Simulation summary

Formula  Theory  Remark  Shortest bond from adsorbate N to surface Ti [Å]  Longest C-N bond length within the adsorbate [Å]
Ti(N(CH3)2)2(HCl)N adsorbed on N/Ti-terminated TiN(100)  rev-vdW-DF2  some starts fell apart, so it may be short-lived  1.91  1.47